Calculated properties

MACE-MPA-0 (machine-learned potential) predicts that Cd4BiTeSBr (I-4m2, #119) has a min. optical phonon freq. at Γ (imag. as negative) of -66.93 1/cm.
HSE06 gives In4AuSbAs4 (Imm2) a near-Fermi-level density of states (DOS, window half-width ≈ 0.4 eV) of 0.311 states/eV per atom.
HSE06 predicts that Zr2VSi2Ge (Cmmm, #65) has a heat of formation of -0.49 eV/atom.
optB86b-vdW gives VCoGe (F-43m, #216) (remark: without LO-TO splitting) a highest Γ-point phonon frequency of 293 1/cm.